Calculated properties

With VASP (PBE, half hole), we obtain for the Cl–Si(O)(O)–O–Si–CH3 dimer under +1% strain a O 1s shift of -0.43 eV, a Si 2p shift of the left atom of 3.89 eV and a Si 2p shift of the right atom of 1.25 eV.
With VASP (PBE, half hole), we obtain for the Si(O)–O–Si(O) dimer capped with H2N (left) and OH (right) under +0.5% strain a O 1s shift of -0.01 eV and a Si 2p shift of the right atom of 1.96 eV.
Calculations on the F–Si(O)–O–Si–CH3 dimer under +1% strain with r²SCAN ΔSCF with a full core hole yield a O 1s shift of -0.55 eV, a Si 2p shift of the left atom of 2.33 eV and a Si 2p shift of the right atom of 1.08 eV.
With VASP (PBE, half hole), we obtain for H2N–Si–O–Si(NH)–NH2 dimers a O 1s shift of -0.66 eV and a Si 2p shift of the right atom of 1.71 eV.
With r²SCAN ΔSCF with a full core hole, we obtain for the H3C–Si–O–Si(O)(O)–OH surface dimer under +2% strain a O 1s shift of 1.01 eV, a Si 2p shift of the left atom of 1.18 eV and a Si 2p shift of the right atom of 3.37 eV.
With VASP (PBE, half hole), we obtain for a surface of H2P–Si–S–Si(O)(O)–OCH3 dimers a O 1s shift of 0.44 eV, a Si 2p shift of the left atom of 0.75 eV and a Si 2p shift of the right atom of 3.01 eV.
Calculations on the H–Si–CH2–Si(O)–PH2 dimer under −1% strain with VASP (PBE, half hole) yield a O 1s shift of -1.41 eV and a Si 2p shift of the left atom of 0.52 eV.
Calculations on the Si–Si(O) dimer functionalized with H2N– on the left and –OCH3 on the right with VASP (PBE, half hole) yield a O 1s shift of -0.10 eV and a Si 2p shift of the left atom of 0.46 eV.
Calculations on H2N–Si(O)–O–Si–CN dimers at +0.5% strain with r²SCAN ΔSCF with a full core hole yield a O 1s shift of -0.60 eV and a Si 2p shift of the left atom of 1.69 eV.
With VASP (PBE, half hole), we obtain for the H2N-Si-NH-Si-OCH3 dimer configuration (strain ε = −1%) a O 1s shift of 0.44 eV and a Si 2p shift of the left atom of 1.01 eV.
Calculations on H–Si–CH2–Si–OCH3 dimer at ε = +2% with Quantum ESPRESSO (PBE, equivalent core) yield a O 1s shift of -0.01 eV and a Si 2p shift of the left atom of 0.47 eV.
Calculations on a surface with HO–Si(NH)–S–Si(O)–OH dimers, strained by +0.5% with VASP (PBE, initial state) yield a O 1s shift of 0.14 eV, a Si 2p shift of the left atom of 0.72 eV and a Si 2p shift of the right atom of 0.89 eV.
With VASP (PBE, half hole), we obtain for the dimer configuration with oxygen bridging H–Si on the left and Si(CH2)(O)–F on the right a O 1s shift of -0.41 eV and a Si 2p shift of the right atom of 3.18 eV.
Calculations on the F–Si–O–Si(NH)–NH2 dimer structure with Quantum ESPRESSO (PBE, equivalent core) yield a O 1s shift of -0.24 eV and a Si 2p shift of the left atom of 2.17 eV.
With Quantum ESPRESSO (PBE, equivalent core), we obtain for F–Si–O–Si(O)(O)–F dimers at +1% strain a O 1s shift of 0.12 eV and a Si 2p shift of the right atom of 4.25 eV.
Calculations on the F–Si–O–Si–Br dimer structure under −1% strain with VASP (PBE, initial state) yield a O 1s shift of -0.35 eV and a Si 2p shift of the left atom of 0.86 eV.
With Quantum ESPRESSO (PBE, equivalent core), we obtain for HO–Si(NH)–O–Si–CN dimers at +1.5% strain a O 1s shift of -0.32 eV and a Si 2p shift of the right atom of 1.62 eV.
With r²SCAN ΔSCF with a full core hole, we obtain for the H–Si–Si(O)–OH surface dimer under −1.7% strain a O 1s shift of 0.00 eV and a Si 2p shift of the right atom of 1.26 eV.
Calculations on H3CO–Si–O–Si–NH2 dimers with VASP (PBE, half hole) yield a O 1s shift of 0.34 eV and a Si 2p shift of the right atom of 1.36 eV.
Calculations on HO–Si(O)(O)–O–Si–Br dimers at +1% strain with VASP (PBE, half hole) yield a O 1s shift of 0.85 eV and a Si 2p shift of the right atom of 1.59 eV.
With VASP (PBE, initial state), we obtain for the oxygen-bridged dimer of Cl-terminated Si (left) and F-terminated Si(NH)(O) (right), subjected to +2% strain a O 1s shift of -0.38 eV and a Si 2p shift of the right atom of 1.77 eV.
With Quantum ESPRESSO (PBE, equivalent core), we obtain for the H–Si–Si(O)(O)–OCH3 surface dimer under −0.5% strain a O 1s shift of 0.69 eV and a Si 2p shift of the left atom of 0.44 eV.
Calculations on the dimerized H3CO–Si(O)(O)–Si–NH2 surface with r²SCAN ΔSCF with a full core hole yield a O 1s shift of 0.37 eV, a Si 2p shift of the left atom of 2.60 eV and a Si 2p shift of the right atom of 0.82 eV.
With Quantum ESPRESSO (PBE, equivalent core), we obtain for H3C–Si(NH)–Si–OH dimers at +1.5% strain a O 1s shift of -0.12 eV and a Si 2p shift of the left atom of 0.40 eV.